Task: estimate the HSE06 hybrid DFT result for Rb substituting for Sr (4-fold site) in SrHfO3 (Cmcm) (1 in 8) (remark: doubtful: it includes the strain energy of another functional's geometry).
Answer: substitution energy E_sub 5.79 eV

Q: What does HSE06 hybrid DFT give for La incorporated on the Ce sublattice in rhombohedral KCeS2 (R-3m, rhombohedral) (1-in-7 replacement)?
A: The calculated highest occupied to lowest unoccupied eigenvalue gap is 2.691 eV, the net μ_spin per cell is 6 Bohr magnetons and the maximum site-projected spin moment is 0.980 Bohr magnetons.

Task: estimate the r2SCAN meta-GGA result for the neutral He interstitial in orthorhombic KNa2P (Pmmn, orthorhombic) (32-atom supercell, referenced to the pure elements).
Answer: E_f 0.29 eV

Task: estimate the r2SCAN meta-GGA result for neutral antisite Se on the S sublattice (site 1 of 3) in orthorhombic Pb6S5Se (Pmmm, orthorhombic) (24 atoms/cell).
Answer: calculated largest energy gap near the Fermi level 0.590 eV and calculated highest occupied to lowest unoccupied eigenvalue gap 0.590 eV